DFT results

Pb₂CuTeO₆ (space group I4/m), +2% biaxial strain in the (001) plane by DFT-LDA => total magnetic moment per atom 0.00 Bohr magnetons per atom
Mn-Fe-Ni compound Mn₃Fe₃Ni₄ (space group P4/mmm), +1.2% uniaxial strain along [110] by PET-OMat-S (machine-learned potential) => energy relative to the unstrained structure 0.463 meV atom⁻¹, stress along the uniaxial loading direction (positive for tension) 1.185 GPa
Mn-Fe-Co compound MnFeCo₂ (space group P2/m), +2% uniaxial strain along [100] by DFT (PBE) => volume 11.7 Å^3/atom
Ni₂NCl (space group P-4m2) by DFT (PBEsol) => formation energy 0.04 eV atom⁻¹
TaCo2Ag (space group Fm-3m), on the lattice of TaRu2Ag by SCAN => average Fermi velocity 3.575 10⁵ m/s, maximum spin magnetic moment on a single atom 1.827 μ_B
SrAuSi₃ (strontium gold silicide) (space group I4mm), +1.5% biaxial strain in the (001) plane by r2SCAN meta-GGA => volume 19.7 Å^3/atom
molybdenum dibromide dioxide, 2D sheet, -0.5% biaxial strain in its plane by HSE06@PBE => electron affinity 5.10 eV
SnGeO4 (space group P21/c) by DFT (PBEsol) => shortest Ge nearest-neighbour distance 1.861 Å, longest Ge bond length in the first coordination shell 1.977 Å